Calculated properties

We ran HSE on CsRb2Ag3Sb2 in R-3m and found that its formation energy is -0.42 eV atom⁻¹.
We ran GGA-PBEsol on HgSn3SbP in P21/m, no. 11 and found that its formation energy is 0.01 eV atom⁻¹.
We ran r²SCAN on ordered Sc0.625Al0.375N in Pmmm, no. 47 and found that its formation energy is -1.83 eV atom⁻¹.
We ran DFT-LDA on Zn2TaNb3N8 in R-3m, no. 166 and found that its formation energy is -1.29 eV atom⁻¹.